Computed values

Formula; Symmetry; Method; Remark; Result
Li3Rh2US6; C2/m, #12; r2SCAN; -; "minimum rhodium–sulfur bond distance d_min 2.43 Å; minimum lithium–sulfur bond distance d_min 2.47 Å; minimum uranium–sulfur bond distance d_min 2.69 Å"
Mg2ZnIrO6; R3, #146; r2SCAN; -; elastic modulus c15 7.1 GPa
Ac(OH)2I; P21/m, #11; r²SCAN+rVV10; -; "[101]-direction electron mass 0.44 m₀; electron effective mass along the b axis 0.45 m₀; me* at 10° from [10−1] 1.4 m₀"
BaZn2P2; P-3m1, #164; r2SCAN; -; "in-plane electron effective mass m*ab 0.34 m₀; electron effective mass along c 1.5 m₀"
CaCoOsO6; P312, #149; r²SCAN+U; -; computed band gap 0.40 eV
CsRb(SH)2; Pm; HSE06; -; computed band gap 4.24 eV
NbNi6Al; P4/mmm, #123; r2SCAN; -; "volume-normalised absorption cross-section of a small spherical particle in water over 400–700 nm 11 μm²/μm³; volume-normalised absorption cross-section of a small spherical particle in water over 700–1350 nm 2.3 μm²/μm³"
antiperovskite Fe3SnC; Pm-3m; r2SCAN; -; "iron 3d density of states at the Fermi energy per eV per iron atom 0.59; tin 5s density of states at the Fermi energy per eV per tin atom 0.036; tin 5p density of states at the Fermi energy per eV per tin atom 0.070; carbon 2p density of states at the Fermi energy per eV per carbon atom 0.089"
LaMg4Ag; P-62m, #189; r2SCAN; metallic, and in good metals electrons carry most of the heat; "B/G 2.29; P-wave velocity VP 4.31 km/s; transverse sound velocity 2.27 km/s; average sound velocity 2.53 km/s; θ_Debye 260 K; minimum lattice contribution to the thermal conductivity 0.58 W/(m K)"
TmCoC; P42/mmc, #131; r2SCAN; -; "elastic shear modulus 70.9 GPa; E-modulus 183 GPa; Poisson ratio (ν) 0.29; D_calc 9.13 g/cm³; B 142 GPa; AU 1.4"
Ba2SrRuO6; I4/m, #87; r2SCAN; -; volume per atom 15.5 A^3/atom
RbO2H2F; P-421m, #113; HSE06; -; computed band gap 6.63 eV
Ca2Mg3Zn3Ge3; P-62m; r2SCAN; -; "minimum zinc–germanium bond distance d_min 2.54 Å; minimum magnesium–germanium bond distance d_min 2.68 Å; minimum calcium–germanium bond distance d_min 3.24 Å"
quicksilver; P6/mmm, #191; r2SCAN; -; ΔEf 0.00 eV per atom
Cu3(TeO3)2I2; C2/m, #12; r²SCAN+rVV10; -; ΔEf -0.79 eV per atom
SrLa2Ru; P-3m1, #164; r2SCAN; -; B 21.1 GPa